Computed values

amorphous Zr55Al27Ni18 was studied in r²SCAN (remark: a learned potential made the glass), where its ρ<sub>KG</sub>(300 K) equals 188 μΩ·cm. Within r²SCAN, amorphous Ta51Ni49 (remark: a learned potential made the glass) is found to have a ρ<sub>KG</sub>(300 K) of 154 μΩ·cm.